Simulation summary

titanium aluminide [P4/mmm], O in an interstitial position, lowest-energy site, O coordinated by 1 Al and 4 Ti by r2SCAN (remark: run without spin, though r2SCAN would give the crystal moments) → shortest oxygen-aluminum distance 1.82 angstrom, shortest oxygen-titanium distance 2.07 angstrom, distance from O to the nearest ideal Al lattice site 1.58 angstrom
pristine TiN(100), bis(ethylcyclopentadienyl)ruthenium adsorbed on a full inhibitor layer of 1-hexyne (bound by BuCCH → C6H9* + ½ H2; 5.6 per nm²), A = 1.78 nm² per cell by optB88-vdW//r²SCAN+rVV10 (remark: not checked against measurements) → energy change on adsorption of the intact molecule (negative if bound) -0.72 eV
the aqueous cleavage of the Ta-O bond of TaO(OH)2-OTaO(OH)2 (a cluster model of Ta2O5) by oxalic acid, 3 further explicit waters, etchant at 1 mol/L by PBE0-D3(BJ)/SMD//B3LYP-D4 (remark: this method missed its lab check; includes the metal's uptake of water; the metal may hold too few waters; forms with a further bridge, which can be much lower, were left out) → Gibbs free energy of the reactant complex relative to the separated reactants at 25 °C -58.2 kJ/mol, ΔGPC relative to isolated reactants (T = 25 °C) -79.2 kJ/mol
non-crystalline In–Ga–Zn oxide with [In]:[Ga]:[Zn] = 1:3:6, O atom (bonded to 2 In and 2 Zn; 3.20 Å from the defect) at interstitial H (charge -1; as a hydroxyl; nearest metals Zn at 2.4 Å, Ga at 2.4 Å, Zn at 2.6 Å, Ga at 2.9 Å and Zn at 3.2 Å) by r2SCAN (remark: such values missed their lab check; a learned potential made the glass; it may ionize in a larger cell; metals trap two of the electrons, and in HSE06 such forms are almost never as stable as charge +1) → electric quadrupole coupling constant C_Q of the O-17 nucleus 2.61 MHz, asymmetry parameter of the nuclear quadrupole interaction 0.83
amorphous TiO2 with 4.1 OH/nm², reaction O-H* + MoO2Br2 → O-MoO2Br* + HBr, 1.46 nm² periodic slab, gas held at 10 Pa by transition-state theory on optB88-vdW//r²SCAN+rVV10 (remark: r2SCAN+rVV10 missed its lab check on sticking probabilities; a higher saddle may lie on the way; a lower path may exist; one patch of a glass that a learned potential made) → Arrhenius activation energy of the reaction from the adsorbed state at 250 °C 0.34 eV, log10 of the rate constant from the adsorbed state in s⁻¹ at 250 °C 10.1, base-10 logarithm of the reverse rate coefficient in s⁻¹ at 250 °C 10.5, log10 of the reaction probability at 250 °C 0.0
ferroelectric o-phase (Pca21) Hf0.5Zr0.5O2 (111) layer between two grounded Ti (0001) contacts, 6 cation planes thick, ordered alloy, hcp Ti strained to fit the film, abrupt single-domain model, polarization counted from cubic fluorite, planes counted from the interface that the polarization points away from by r²SCAN+rVV10 (remark: not checked against measurements; the electrode is strained by up to 7.9%; an electrode reconstructed) → local cation–anion polar displacement normal to the interface at cation plane 1 0.19 angstrom, local cation–anion polar displacement normal to the interface at cation plane 2 0.18 angstrom, local cation–anion polar displacement normal to the interface at cation plane 3 0.18 angstrom, local cation–anion polar displacement normal to the interface at cation plane 4 0.18 angstrom, local cation–anion polar displacement normal to the interface at cation plane 5 0.18 angstrom, local cation–anion polar displacement normal to the interface at cation plane 6 -0.04 angstrom
OH-terminated α-cristobalite SiO2(101), 4.9 single SiOH/nm², reaction O-SiH(NMe2)2* + N2O → O-Si(NMe2)2(OH)* + N2 (oxidant's insertion; following O-H* + SiH(NMe2)3 → O-SiH(NMe2)2* + HNMe2; the grafted Si is bonded to one O of the surface), A = 1.63 nm² per surface cell by r²SCAN+rVV10 → product-state bond length of the newly formed Si–O bond 1.68 angstrom, product-state bond length of the newly formed H–O bond 0.96 angstrom
reaction Al(CH3)2ClI* + TaI4* → Ta(CH3)I4* + Al(CH3)ClI* on the Al-terminated Al3Ta(110) surface by harmonic transition-state theory on rev-vdW-DF2 (remark: this method missed its lab check on barriers; only an estimate, as no saddle converged) → log10 of the forward rate constant in s⁻¹ at 200 °C, per site at unit coverages -7.6, log10 of the forward rate constant in s⁻¹ at 300 °C, per site at unit coverages -4.2, log10 of the forward rate constant in s⁻¹ at 400 °C, per site at unit coverages -1.8, log10 of the reverse rate constant in s⁻¹ at 300 °C, per site at unit coverages 2.2
α-AlF3(01-12) with one added AlF3 unit, reaction Al* + 3 F* + SiBr4(g) → AlF2Br(g) + SiFBr3(g) at the added Al atom (originally bonded to 5 F), 1.92 nm² cell by HSE06-D3(BJ)//r²SCAN+rVV10 (remark: r2SCAN+rVV10 missed its lab check on which materials etch) → overall ΔE per removed atom 2.93 eV
the gas-phase ion-pair formation e⁻ + LiCp → Li⁺ + Cp⁻ + e⁻ by B2GP-PLYP-D3(BJ)//ωB97X-D3(BJ) (remark: not checked against measurements) → thermochemical threshold at 0 K 7.28 eV
amorphous In-Ga oxide (In:Ga = 1:1), O atom (neighbours Ga at 1.88 Å (which has 4 O), In at 2.21 Å (6 O), In at 2.22 Å (6 O), In at 2.36 Å (6 O)), defect-free, quenched sample 3, 1 eV broadening, energy scale calibrated to ZnO's measured peak by r²SCAN with a full core hole (remark: such values missed their lab check; a learned potential made the glass) → photon energy at which the O K-edge absorption cross section first reaches 0.25 Mb 532.54 eV, spectral centroid Ec of the oxygen K-edge absorption in the range 528 to 548 eV 537.95 eV, energy position of peak 1 of 2 in the O K-edge X-ray absorption near-edge structure 534.5 eV, hν at the 2nd of 2 O K-edge absorption maxima 537.1 eV
gas-phase ion-pair formation e⁻ + PMe → P⁻ + CH3⁺ + e⁻ by ωB97M-V//ωB97X-D3(BJ) (remark: not checked against measurements) → thermochemical threshold at 0 K 11.75 eV